DFT results

PbNiO3 in R-3 by r2SCAN+U → D_calc 8.68 g/cm^3, signed distance to the hull of all other phases (positive above) 44 meV/atom
IO₄P in I4̄ by AFQMC on cohesion (against r2SCAN) → cohesive energy correction ΔE_coh from AFQMC -0.02 eV atom⁻¹
MgN₄Ta₂ in P6₃mc by r²SCAN → enthalpy of formation -1.19 eV atom⁻¹
BaWC2 in P1 by r2SCAN+rVV10 (remark: the magnetic order is undecided) → net magnetic moment μ 0.01 μB/atom
LaO₂₄Sr₇Ti₂V₆ in R3̄m by r²SCAN (remark: the magnetic order is undecided) → maximum local magnetic moment 0.91 μB, magnetisation μ0M 0.18 T, magnitude of the spin polarization at the Fermi level 100 %, energy of the lowest non-ferromagnetic order relative to the ferromagnetic state 2 meV per magnetic atom
chrysoberyl (Al₂BeO₄) by HSE06 → enthalpy of formation -3.09 eV atom⁻¹; vs experimental value: formation enthalpy -2300.8 kJ/mol (chrysoberyl, 298.15 K)
BiCd₂K₃O₆ in C2/m by r2SCAN+rVV10 → atomic volume 15.0 Å³ per atom
F₇FeRe in Fmmm by r2SCAN+U+rVV10 → atomic volume 14.1 Å³ per atom